First-principles data

cubic WCrFeAl (F-43m, No. 216), neutral point defect Cr_Al, 32-atom cell, from the pure elements / MACE-MPA-0 (machine-learned potential) / formation enthalpy: 0.79 eV
tetragonal Rh4Pt (I4/m, No. 87), neutral point defect V_Rh, 30-atom cell, Pt-rich / MACE-MPA-0 (machine-learned potential) / formation enthalpy: 1.54 eV
hexagonal TiTe2 (P63mc, No. 186), neutral point defect H_i, 24-atom cell, Te-rich / r²SCAN+D3(BJ) / formation enthalpy: 0.94 eV
rhombohedral NbWS4 (R3m, No. 160), neutral point defect Nb_W (site 1 of 2), 36-atom cell, from the pure elements / rVV10 / formation enthalpy: -0.91 eV
rhombohedral In3Se2S2 (R3m, No. 160), neutral point defect In_i, 28-atom cell, from the pure elements / SevenNet-0 (machine-learned potential) / formation enthalpy: 0.51 eV
trigonal ordered HfSnS2.5Se1.5 (P3m1, No. 156), neutral point defect V_S (site 5 of 5), 48-atom cell, from the pure elements / DFT-LDA (remark: doubtful: it includes the strain energy of another functional's geometry) / formation enthalpy: 4.30 eV
monoclinic Tl3In2I5 (C2/m, No. 12), neutral point defect In_Tl (site 2 of 2), 30-atom cell, from the pure elements / HSE06 hybrid DFT (remark: doubtful: it includes the strain energy of another functional's geometry) / formation enthalpy: 0.47 eV
trigonal Sc2Se (P-3m1, No. 164), neutral point defect H_i, 27-atom cell, from the pure elements / GGA-PBEsol / formation enthalpy: -1.29 eV
WMoS2SeTe (P3m1), neutral Te vacancy (site 2 of 2), 36-atom cell, from the pure elements / r²SCAN+rVV10 / formation enthalpy: 1.52 eV
Cu2BiInSe4 (I-42m), neutral Cu-on-In antisite, 32-atom cell, from the pure elements / r²SCAN+SOC (remark: doubtful: it includes the strain energy of another functional's geometry) / formation enthalpy: 1.45 eV
tetragonal FeIn2S4 (I-42m, No. 121), neutral point defect S_i, 35-atom cell, from the pure elements / r²SCAN+rVV10 (remark: doubtful: it includes the strain energy of another functional's geometry) / formation enthalpy: 1.45 eV
tetragonal Ba4Zn4N (I4/mmm, No. 139), neutral point defect V_N, 36-atom cell, from the pure elements / r²SCAN+D4+SOC / formation enthalpy: 1.39 eV
hexagonal NbMo3C2N2 (P-6m2, No. 187), neutral point defect V_Mo (next to 3 C and 3 N), 32-atom cell, from the pure elements / r2SCAN meta-GGA / formation enthalpy: 3.60 eV
trigonal Mg3Cd3S2Se4 (P3m1, No. 156), neutral point defect Se_S (next to 4 Mg), 36-atom cell, from the pure elements / DFT-LDA (remark: doubtful: it includes the strain energy of another functional's geometry) / formation enthalpy: 0.38 eV
As2Se3 (C2/m), neutral As vacancy (3-fold site), 30-atom cell, As-rich / PBEsol+D3(BJ) (remark: doubtful: it includes the strain energy of another functional's geometry) / formation enthalpy: 2.49 eV
TiVGe (I4/mmm), neutral Ge vacancy, 30-atom cell, from the pure elements / r2SCAN meta-GGA / formation enthalpy: 3.97 eV
MgB2GeO6 (R-3), neutral O vacancy, 40-atom cell, from the pure elements / r2SCAN meta-GGA / formation enthalpy: 5.97 eV
Li2PbGeSe4 (I-42m), neutral Ge-on-Li antisite, 32-atom cell, from the pure elements / r2SCAN meta-GGA (remark: doubtful: it includes the strain energy of another functional's geometry) / formation enthalpy: 3.74 eV
tetragonal Sc2CuAl (P4/mmm, No. 123), neutral point defect V_Sc, 32-atom cell, from the pure elements / r2SCAN meta-GGA (remark: doubtful) / formation enthalpy: 1.74 eV
tetragonal TiMo2Al2 (P4/mbm, No. 127), neutral point defect V_Al, 30-atom cell, from the pure elements / r²SCAN-L (remark: doubtful: it includes the strain energy of another functional's geometry) / formation enthalpy: 2.97 eV
Pb7HgTe8 (Pmmm), neutral Pb vacancy (site 2 of 4), 32-atom cell, from the pure elements / WC (remark: doubtful: it includes the strain energy of another functional's geometry) / formation enthalpy: 2.21 eV
monoclinic Y6ZnSe5 (C2/m, No. 12), neutral point defect Zn_i, 36-atom cell, from the pure elements / PET-OMat-S (machine-learned potential) / formation enthalpy: 2.55 eV
RbLi2InCl6 (R-3), neutral H interstitial, 30-atom cell, from the pure elements / GGA-PBEsol / formation enthalpy: 1.75 eV
hexagonal Ag2Al (P-62m, No. 189), neutral point defect V_Al (site 1 of 2), 27-atom cell, Al-rich / GGA-PBEsol (remark: doubtful) / formation enthalpy: 0.56 eV
orthorhombic ordered Sn0.0625Ge0.9375 (Amm2, No. 38), neutral point defect V_Ge (site 8 of 11), 32-atom cell, Sn-rich / BEEF-vdW (remark: doubtful: it includes the strain energy of another functional's geometry) / formation enthalpy: 1.76 eV
Ta2NbIr (P42/mmc), neutral Ta vacancy, 32-atom cell, from the pure elements / SevenNet-l3i5 (machine-learned potential) / formation enthalpy: 1.80 eV
trigonal TiV2MoN4 (P3m1, No. 156), neutral point defect Vac_Ti, 32-atom cell, from the pure elements / HSE06 hybrid DFT (remark: doubtful: it includes the strain energy of another functional's geometry) / formation enthalpy: 2.92 eV
cubic MgLa3O (Pm-3m, No. 221), neutral point defect V_La, 40-atom cell, from the pure elements / r2SCAN meta-GGA (remark: doubtful) / formation enthalpy: 1.69 eV
orthorhombic CsCdZn3As3 (Pmm2, No. 25), neutral point defect V_Zn (site 3 of 3), 32-atom cell, from the pure elements / HSE06 hybrid DFT (remark: doubtful: it includes the strain energy of another functional's geometry) / formation enthalpy: 1.79 eV
tetragonal Ti2TaAg3Al6 (I4mm, No. 107), neutral point defect Ta_Ag (next to 6 Ag, 2 Al and 4 Ti), 48-atom cell, from the pure elements / HSE06 hybrid DFT (remark: doubtful: it includes the strain energy of another functional's geometry) / formation enthalpy: 0.87 eV
monoclinic HfWTi2O8 (C2, No. 5), neutral point defect Hf_Ti, 36-atom cell, from the pure elements / HSE06 hybrid DFT (remark: doubtful: it includes the strain energy of another functional's geometry) / formation enthalpy: -1.15 eV
orthorhombic NbMo2Si6 (C222, No. 21), neutral point defect Nb_Mo, 36-atom cell, from the pure elements / MACE-MPA-0 (machine-learned potential) / formation enthalpy: -0.16 eV